Simulation summary

silicon (Si), carbon–fluorine defect pair (C<sub>Si</sub>–F<sub>i</sub>), charge 0, spin 1/2, about Cs symmetry, nucleus: Si with 4 Si at 2.35 to 2.39 Å, 5.14 Å from the atom with the most spin | hybrid DFT (HSE06) (remark: this charge is never the stable one; probably depends on the cell's size; the isotropic part lacks core polarization) | isotropic ²⁹Si hyperfine coupling a -50.1 MHz | axial ²⁹Si hyperfine coupling b (A∥ = a + 2b) -1.80 MHz
Pca2_1 Hf<sub>0.5</sub>Zr<sub>0.5</sub>O<sub>2</sub> (101) slab in vacuum (4 cation layers), polar axis c, Hf and Zr in alternate planes, 1×2 cell, with 1 × (O²⁻ added on the positive face and O²⁻ taken off on the negative face) per 74 Å² cell | r2SCAN+rVV10 (remark: not checked against measurements; it may have no barrier to the lower form; only metastable) | mean cation Bader charge in cation layer 1 (counted from the polarization's positive face) 2.57 e | mean cation Bader charge in cation layer 2 (counted from the polarization's positive face) 2.64 e | mean cation Bader charge in cation layer 3 (counted from the polarization's positive face) 2.66 e | mean cation Bader charge in cation layer 4 (counted from the polarization's positive face) 2.58 e
aqueous-phase [TiO(C<sub>2</sub>H<sub>3</sub>O<sub>2</sub>)<sub>2</sub>(H<sub>2</sub>O)<sub>2</sub>], distorted pentagonal bipyramidal, singlet, ligand bound by 4 carboxyl O; ligand, in any protonation state: acetate | B3LYP-D4/C-PCM with no outer waters | O-H bond length of the most positive H 0.972 Å | zero-point energy 404.5 kJ/mol | coordination number of Ti 7
the gas-phase dissociation OsMe4 → OsMe3 + CH3 | PBE0-D3(BJ)//ωB97X-D3(BJ) (remark: not checked against measurements) | bond dissociation energy at 0 K 2.95 eV